Simulation summary

| compound | symmetry | method | bulk modulus [GPa] |
|---|---|---|---|
| HgZnCd2SSe3 | #8 | PBEsol | 57 |
| intermetallic RuAl2 | #139 | PET-OMAD-S (machine-learned potential) | 166 |
| intermetallic Ta3W2Nb | #123 | PET-OMat-S (machine-learned potential) | 211 |
| barium calcium selenide BaCa3Se4 | #123 | PBEsol | 47 |
| intermetallic PtNi2Cu3 | #187 | HSE06 | 176 |
| YZrCu2In2 | P-6m2 | PBEsol | 93 |
| intermetallic Nb2WMo | #225 | SevenNet-0 (machine-learned potential) | 236 |
| Cd4HgSTe4 | #160 | PET-OMAD-S (machine-learned potential) | 43 |
| indium gallium aluminum antimonide InGa2Al2Sb5 | #119 | PET-OMAD-S (machine-learned potential) | 47 |
| Rb4SeTe | #166 | HSE06 | 13 |
| BaMg2Bi2O8 | R-3 | PET-OMat-S+D3(BJ) (machine-learned potential) | 53 |
| intermetallic V4Cr3Fe | #5 | PBEsol | 246 |
| barium hafnium arsenide BaHfAs2 | #166 | SevenNet-0 (machine-learned potential) | 58 |
| intermetallic BaAg2Sn | #166 | SevenNet-0 (machine-learned potential) | 36 |
| intermetallic ZrFeRhGa | #216 | HSE06 | 194 |
| Ba2Nb2Se2OF2 | I4/mmm | MACE-MPA-0 (machine-learned potential) | 80 |
| ZrAuGe2 | P4/nmm | HSE06 | 127 |
| strontium calcium tin telluride Sr2CaSnTe4 | #10 | PBEsol | 39 |
| intermetallic SrLa | #164 | HSE06 | 18 |
| Au2CuSbSe4 | I-42m | PBEsol | 68 |
| MgIn2Se2Te2 | #5 | MACE-MPA-0 (machine-learned potential) | 26 |
| intermetallic Sc3Ru2Ir | #123 | PBEsol | 166 |
| intermetallic LiIn5 | #123 | r²SCAN | 39 |
| SrHfSe3 (strontium hafnium selenide) | #2 | PET-MAD-S 1.6 (machine-learned potential) | 31 |
| hafnium molybdenum sulfide HfMoS4 | #6 | rVV10 | 50 |
| SrCdH2O2F2 | #6 | SevenNet-0 (machine-learned potential) | 59 |
| In5AsSb4 | #82 | SevenNet-0 (machine-learned potential) | 38 |
| intermetallic Cu6AuAl | #187 | PET-OMAD-S (machine-learned potential) | 147 |
| magnesium mercury zinc sulfide Mg2Hg2ZnS5 | #119 | MACE-MPA-0 (machine-learned potential) | 55 |
| potassium lanthanum ruthenium oxide K2LaRuO6 | #225 | PET-OMAD-S (machine-learned potential) | 107 |
| lanthanum zinc arsenide LaZnAs | #194 | HISS | 78 |
| RbPN2 | I4/mcm | PBEsol | 20 |